Simulation summary

With ωB97M-V//ωB97X-D3(BJ), we obtain for the metathesis reaction BBr$_3$ + Zn(C$_2$H$_5$)$_2$ → BBr$_2$CH$_2$CH$_3$ + Zn(C$_2$H$_5$)Br in the gas phase a quantum tunnelling correction factor at 100 °C from the Eckart model for the highest transition state of 1, a quantum tunnelling correction factor at 200 °C from the Eckart model for the highest transition state of 1, a quantum tunnelling correction factor at 300 °C from the Eckart model for the highest transition state of 1 and a quantum tunnelling correction factor at 400 °C from the Eckart model for the highest transition state of 1.

Calculations on CH$_4$ on anatase TiO$_2$(101) after fluorination to 5.2 terminal and 5.2 bridging F per nm² (coverage 0.86 per nm², intact) with ωB97M-V//r2SCAN+rVV10 (remark: not checked against measurements) yield an electronic adsorption energy ΔE$_{ads}$, exothermic negative of -0.13 eV.

With LAK on r2SCAN geometries, we obtain for W-doped β-Ga$_2$O$_3$ (C2/m, 8.33% of Ga sites substituted, 3.2×10²¹ cm⁻³) (periodic array of neutral dopants, site beside 6 O, at the undoped r2SCAN lattice, site symmetry m, no spin-orbit coupling) (remark: not checked against measurements) a calculated forbidden energy gap of the dopant-free host of 3.246 eV.

Calculations on aqueous Si–C hydrolysis by H2O in SiC or SiCO modeled as a Si(CH$_2$SiH$_3$)$_2$F-CH$_2$SiH$_3$ cluster (3 further explicit waters, in pure water, associative path) with PBE0-D3(BJ)/SMD//B3LYP-D4 (remark: this method missed its lab check) yield a free energy of activation ΔG$_{act}$ (25 °C, max. rise from reactants or any prior minimum) of 177.3 kJ mol⁻¹ and a per-bond log10 TST rate (rate in s⁻¹) in water alone at T = 25 °C of -18.3.

Calculations on a surface O atom (bonded to N of the adsorbate; 1.9 Å above the adsorbate-free surface's top heavy atom) beside reacted NF3 (split into NO (with O from the slab, with no bond to the surface) and 3 × F (on Ir)) on Ir(111) surface with a 1/4 ML (2×2) oxygen overlayer in fcc hollow sites (coverage 0.98 per nm²) with PBEsol ΔSCF on r2SCAN+rVV10 geometries (remark: its lab check passed, but had no case like this; other products may be lower) yield an O 1s BE (vs. E$_F$, one-point calibration to experiment) of 534.09 eV.

With HSE06-D3(BJ) on r2SCAN+rVV10 geometries, we obtain for an antiparallel bilayer of CdI2-type CaCl2 on InSe in AbbA AcB stacking (sites lettered from the bottom, anions in capitals, strained to a common lattice) (remark: not checked against measurements) a ΔV (top vacuum − bottom vacuum) of 53.8 mV.

With r2SCAN on r2SCAN+rVV10 geometries, we obtain for a surface Co atom (bonded to 7 Si, and to N of the adsorbate; 1.3 Å below the adsorbate-free surface's top heavy atom) beside intact adsorbed NO on (111)-oriented CoSi$_2$ with a bare surface ending in the atomic planes Si, Co, Si (coverage 0.91 per nm²) a Co Bader charge (ground state) of -0.76 e and a Co Bader charge (core-hole state, incl. hole charge) of -0.51 e.

With rev-vdW-DF2, we obtain for the reaction Hf(N(CH3)2)N* → HfN* + N(CH3)2* on Hf/N-terminated HfN(100) (remark: this method puts whole depositions too far uphill; the program warned about an electronic state) a reaction energy E$_{rxn}$, non-interacting separate adsorbates of 0.63 eV.

Calculations on a Ga atom (neighbours O at 1.89 and 1.92 Å; H at 1.58 Å; nearest metal Ga at 3.03 Å; 1.2 Å from the defect) with the most spin in its sphere at an O vacancy holding one H (charge 0; as H on metal; the missing O was bonded to 2 Ga; nearest metals Ga at 1.2 Å, Ga at 2.2 Å, Ga at 3.2 Å, Ga at 3.5 Å and Ga at 3.5 Å) in a-Ga$_2$O$_3$ with DFT (r2SCAN) (remark: not checked against measurements; a learned potential made the glass; this method's Ga and In couplings were 30 to 70% too small in two measured radicals; the isotropic part lacks core polarization; this form is never the stable one in HSE06) yield a ⁶⁹Ga isotropic HFC constant of 1499 MHz, a smallest-magnitude principal component of the ⁶⁹Ga HFC tensor of 1396 MHz, an intermediate-magnitude principal component of the gallium-69 hyperfine interaction of 1403 MHz and a largest-magnitude principal value of the ⁶⁹Ga hyperfine tensor of 1698 MHz.

Calculations on S at the Σ9 (221)[1-10] symmetric tilt grain boundary in fcc Ag (one solute atom per 0.76 nm²) with DFT (PBEsol) (remark: the same calculation in r2SCAN missed its lab check) yield an E$_{seg}$ at the most favorable segregation site, relative to a substitutional site in bulk Ag (negative if bound) of -0.43 eV.

With r2SCAN+rVV10, we obtain for one Ar atom on free-standing monolayer 1H-WS2 with two S vacancies, one in each face and as close as they can be (in its physisorption well) a total spin magnetic moment of 0.00 μ_B.

With r2SCAN+rVV10, we obtain for the band of the bend of SiH bonded to three C (2 modes per cell) at the reacting site before the step H* + H* → H2(g) (at an atom of a step's edge and the lower terrace's nearest (C-H and Si-H); with very narrow terraces) on H-covered 4H-SiC(0001) with bilayer steps (2.6 nm² cell) (remark: less sure, as it couples to atoms that were held) a ν̃_harm of the band's lowest-wavenumber component of 807 cm-1 and a harmonic wave number of the uppermost mode in the band of 813 cm-1.

With transition-state theory on rev-vdW-DF2 on r2SCAN+rVV10 geometries, we obtain for one H2 molecule in OSG (SiCOH) with a Si-CH$_2$-Si to Si-O-Si ratio of 1:3 (Si$_{32}$C$_{16}$O$_{48}$H$_{32}$ cell) (remark: not checked against measurements; the glass is a bond-switching model; uncertain by an order of magnitude or more; a real film may be far more permeable; in some cells the top is approximate, as no saddle converged) a median log10 gas permeability over 5 cells (mol·m⁻¹·s⁻¹·Pa⁻¹, dilute limit, 25 °C) of -18.7, a median log10 gas permeability over 5 cells (mol·m⁻¹·s⁻¹·Pa⁻¹, dilute limit, 200 °C) of -16.4 and a median log10 gas permeability over 5 cells (mol·m⁻¹·s⁻¹·Pa⁻¹, dilute limit, 400 °C) of -15.1.

Calculations on a F$_{\mathrm{i}}$ center in low quartz (silicon dioxide) with G₀W₀@r2SCAN + r2SCAN relaxation energies (remark: a lower state may be missing; the host's gap may be too narrow; the carriers probably lie mostly on the host's atoms; not converged with the cell's size; not checked against measurements) yield a (0/-) defect level above the top of the valence band of 2.50 eV.

With DFT (PBEsol), we obtain for Al$_5$W (P6$_3$22, #182) (r2SCAN structure) a v$_F$ (Fermi-surface average) of 7.72 ×10⁵ m/s.

With DFT (r2SCAN), we obtain for the O$_{\mathrm{N}}$–O$_{\mathrm{N}}$ complex in β-trisilicon tetranitride (charge 0, C1 symmetry, atom: the defect's O with the longer distance to its nearest Si, with 2 Si as neighbours) (remark: the structure may be metastable in r2SCAN) a highest single-atom vibrational wavenumber with all other atoms frozen of 924 cm-1, a middle principal Einstein frequency of the atom with the rest of the lattice held fixed of 500 cm-1 and a ν̃_E (softest axis, all other atoms fixed) of 308 cm-1.

With rev-vdW-DF2, we obtain for Sc(CH3)Cp2 adsorbed on Al/Sc-terminated Al3Sc(111) (remark: some starts fell apart, so it may be short-lived) a q$_{Bader}$(ads) of -0.70 e, a work function shift on adsorption at 1 adsorbate per 2.03 nm² of -0.55 eV and a largest harmonic frequency of the adsorbed species of 3139 cm-1.

With r2SCAN ΔSCF on r2SCAN+rVV10 geometries, we obtain for a C atom (bonded to 3 H, and to Ni of the surface) of intact adsorbed InMe3 on pristine NiSi(010) in the Pnma setting with b as the smallest lattice parameter (coverage 0.89 per nm²) (remark: its lab check passed, but had no case like this; the thin slab distorts; the surface is metastable, as it has a lower form; partly dissociated, with a bond stretched by over 18%; at best metastable, as a reacted form is lower) a C 1s BE (vs. E$_F$, one-point calibration to experiment) of 283.05 eV.

With DD-r2SCAN, we obtain for an Ir$_{\mathrm{Ga}}$ center in wurtzite gallium(III) nitride (P6$_3$mc, #186) (net spin 0 μB at charge +2 and 1 μB at charge +1) (remark: such values missed their lab check) a vertical emission energy for radiative electron capture at charge state +2 of 1.50 eV, a vertical excitation energy from the defect level to the CBM, initial charge state +1 of 2.80 eV, a photon energy of vertical emission on hole capture at charge +1, if radiative of 0.89 eV and a Franck-Condon photoionization energy for hole release from charge +2 of 2.19 eV.

Calculations on V_O with 2 added H near the a-SiO$_2$/a-InGaZnO$_4$ interface (3.3 Å into the amorphous InGaZnO4 from interface 1) with hybrid DFT (HSE06) (remark: one site in one model) yield a net spin magnetic moment in charge state +2 of 0.00 μ_B.

Calculations on the gas-phase ion-pair dissociation e⁻ + RuI$_2$ → RuI⁺ + I⁻ + e⁻ with PBE0-D3(BJ)//ωB97X-D3(BJ) (remark: not checked against measurements) yield a thermochemical threshold at 0 K of 7.61 eV.

Calculations on a Ta$_{\mathrm{Ga}}$ center in zinc blende gallium(III) arsenide (F$\bar{4}$3m, #216) (neutral, 2 unpaired electrons) with DFT (PBEsol) (remark: from a small supercell, whose images affect the defect strongly) yield an onsite force constant Φ$_{ii}$ of the tantalum atom along any direction of 15.8 eV/Å².

Calculations on gaseous IrS⁺ (quintet, cation of: iridium monosulfide) with ωB97X-D3(BJ) yield a net atomic charge of iridium in the Hirshfeld scheme of 0.74 e, a net atomic charge of sulfur in the Hirshfeld scheme of 0.26 e, a Hirshfeld spin density on Ir of 2.62 and a Hirshfeld spin density on S of 1.38.

Calculations on cyclo[CH2CH2CH2CH2CH2] adsorbed on Si-terminated C49-TiSi2(021) (axes a < c < b) with optB88-vdW//rev-vdW-DF2 (remark: the same calculation in rev-vdW-DF2 missed its lab check) yield an adsorbate binding energy (negative = attractive) of -0.48 eV and a formation energy relative to CH$_4$(g) and H$_2$(g) of 3.00 eV.